Within optB88-vdW, the ordered In₀.₆Al₀.₄As₀.₈Sb₀.₂ (010) surface (Cm) (8.5-Å-thick slab) is found to have an ionization potential of 5.22 eV.

An atomically thin sheet of GaTeCl (Pnnm) (2 layers thick) was studied in PBEsol+D3(BJ), where its ionization potential equals 6.30 eV.

the rock-salt magnesia (110) surface (6.0-Å-thick slab) was studied in DFT (PBE), where its ionization potential equals 4.74 eV. Experimentally, MgO (Fm-3m) has an ionisation energy of 6.7 eV (MIES).

Within DFT (PBE), an atomically thin sheet of Si₅GeAs₃P₃ is found to have an ionization potential of 5.60 eV.

the nitrate of potash phase IV (010) surface (7.9-Å-thick slab) was studied in DFT-LDA, where its ionization potential equals 6.38 eV.

Within DFT (PBEsol), the (001) surface of CsGaS2-mC16 (C2/c) (11.0 Å film) is found to have an ionization potential of 4.97 eV.

the CsCNS (100) surface (Pnma) (8.2-Å-thick slab) was studied in DFT (PBEsol), where its ionization potential equals 5.47 eV.

the KO₃Cl (100) surface (Pnma) (6.9-Å-thick slab) was studied in DFT (PBEsol), where its ionization potential equals 6.58 eV.

the β-germanium(IV) nitride (0001) surface (P6₃/m) (7.7-Å-thick slab) was studied in HSE06@PBE, where its ionization potential equals 6.82 eV.

Within DFT-LDA, an atomically thin sheet of ordered In₀.₅Ga₀.₅Se₀.₅Te₀.₅ (R3m) (4 layers thick) (remark: doubtful) is found to have an ionization potential of 5.22 eV.

the BaCdSbF (100) surface (P4/nmm) (9.1-Å-thick slab) was studied in DFT (PBEsol), where its ionization potential equals 3.18 eV.

the Ga₃AsSb₂ (100) surface (I4̄m2) (10.6-Å-thick slab) was studied in SCAN, where its ionization potential equals 4.63 eV.

Within DFT (PBE), a (110) film of BP (about 10 Å thick, with N for the outermost P) is found to have an ionization potential of 4.75 eV.

A neutral Te-on-S antisite (site 1 of 2) in a sheet of In4TeSeS2 (32-atom cell) was studied in DFT (PBE) (remark: doubtful), where its ionization potential equals 5.85 eV.

the 3C-carborundum (110) surface (slab thickness 6.2 Å, H-passivated) was studied in PBE0@PBE, where its ionization potential equals 6.15 eV.

the TaVO₅ (010) surface (P2₁/m) (9.4-Å-thick slab) was studied in DFT (PBE), where its ionization potential equals 6.41 eV.

the ordered Si₀.₅Ge₀.₅ (001) surface (Pmma) (slab thickness 11.1 Å, H-passivated) was studied in HSEsol, where its ionization potential equals 5.20 eV.

Within r2SCAN meta-GGA, the ordered Cd₀.₅Hg₀.₅Se₀.₅Te₀.₅ (112̄0) surface (P3m1) (6.8-Å-thick slab) is found to have an ionization potential of 5.72 eV.

The (110) surface of CsLi2Cl3 (Cmcm) (7.3 Å film) was studied in MS2, where its ionization potential equals 7.16 eV.

Within revPBE, an atomically thin sheet of Sb₂Se₂Te (biaxial strain ε∥ = +1.5%) (remark: doubtful) is found to have an ionization potential of 5.01 eV.

Within HSE06@PBE, the ordered Ga₀.₅Al₀.₅P (112̄0) surface (P3m1) (5.8-Å-thick slab) is found to have an ionization potential of 6.18 eV.

An atomically thin sheet of Bi₂Te₂Se (R3̄m) (3 layers thick) was studied in PBE+D4, where its ionization potential equals 5.00 eV.

Within DFT (PBE), the (11-20) surface of ScGaO3 (R3c) (7.8 Å film) is found to have an ionization potential of 6.78 eV.

the ordered GeS₀.₂Se₀.₂Te₀.₆ (010) surface (Cm) (8.2-Å-thick slab) was studied in DFT-LDA, where its ionization potential equals 5.08 eV.

The (001) surface of NaScSi2O6 (C2/c) (10.3 Å film) was studied in DFT (PBEsol), where its ionization potential equals 5.68 eV.

Within r²SCAN+D3(BJ)-ATM, the ordered Mg₀.₂₅Zn₀.₇₅S₀.₅Se₀.₅ (112̄0) surface (P3m1) (6.0-Å-thick slab) is found to have an ionization potential of 6.23 eV.

The (100) surface of Cd2ZnTe3 (I-4m2) (6.7 Å film) was studied in revPBE+D3(BJ), where its ionization potential equals 5.06 eV.

Within PBE+D3(BJ), an atomically thin sheet of ordered SnS₁.₇₅Se₀.₂₅ (Pm) (layer number N = 1) (remark: doubtful) is found to have an ionization potential of 6.61 eV.

Within PBE+U, the ordered Hf₀.₅Ti₀.₅O₂ (100) surface (I4̄m2) (7.8-Å-thick slab) is found to have an ionization potential of 6.63 eV.

Within PBE+D3(BJ), the InAlO₃ (001) surface (C2/m) (11.7-Å-thick slab) is found to have an ionization potential of 6.55 eV.

Within PBE0@PBE, the (111) surface of Ca2OsH6 (Fm-3m) (8.3 Å film) is found to have an ionization potential of 5.08 eV.

Within vdW-DF-cx, an atomically thin sheet of 2H-molybdenum(IV) telluride (3 layers thick) is found to have an ionization potential of 4.88 eV. In the lab, MoTe2 (P63/mmc) shows an ionisation energy of 4.9 eV ((0001) face, photoemission).